Calculations on Ca$_{5}$S$_{4}$Se (C2/m) ([001]–[010] shear strain: +2.25%) with PBEsol (remark: doubtful) yield a mean electron mass of 0.40 electron masses.

With PBEsol, we obtain for ScIn$_{3}$C$_{3}$ (P6$_{3}$/mmc) a mean electron mass of 0.09 electron masses.

With HSE06+D3(BJ), we obtain for C$_{8}$H$_{18}$N$_{2}$O$_{4}$ (C2/m) a mean electron mass of 2.82 electron masses.

Calculations on C$_{6}$H$_{10}$Se$_{6}$ (C2) (at a pressure of 6 GPa) with rVV10 yield a mean electron mass of 1.10 electron masses.

Calculations on Na$_{2}$CdSTe (P3m1) with LDA yield a mean electron mass of 0.12 electron masses.

Calculations on AgAlGeSe$_{4}$ (I$\bar{4}$) with mBEEF yield a mean electron mass of 0.24 electron masses.

Calculations on Cs$_{2}$CoSeSF (Cm) with PBEsol (remark: doubtful: it relaxed to a cell whose proportions differ from the given one's by over 8%) yield a mean electron mass of 0.80 electron masses.

Calculations on COTe (R3m) with TASK (remark: doubtful) yield a mean electron mass of 1.73 electron masses.

Calculations on BaAl$_{4}$O$_{7}$ (C2/c) (+3.6% strain applied along the [001] axis) with PBEsol yield a mean electron mass of 0.42 electron masses.

With vdW-DF3-opt1, we obtain for CsRbCa$_{2}$Sb$_{2}$ (P4mm) (constrained to the CsRbCa$_{2}$Bi$_{2}$ lattice) a mean electron mass of 0.21 electron masses.

With rev-vdW-DF2, we obtain for HfSnPtS$_{6}$ (P3m1) a mean electron mass of 0.50 electron masses.

Calculations on β′-molybdenum(VI) oxide (P2$_{1}$/c) (at a pressure of 3 GPa) with r2SCAN (remark: doubtful) yield a mean electron mass of 0.62 electron masses.

With LAK, we obtain for a sheet of Sn2SeTe (remark: doubtful: it relaxed to a cell whose proportions differ from the given one's by over 8%) a mean electron mass of 0.32 electron masses.

Calculations on Zn3InAlS6 (R3) with LDA yield a mean electron mass of 0.22 electron masses.

With r2SCAN+D3(BJ), we obtain for C7H9NO2S (P1) (remark: doubtful) a mean electron mass of 2.52 electron masses.

Calculations on SrLi$_{2}$Se$_{2}$ (C2/c) with PBEsol yield a mean electron mass of 0.25 electron masses.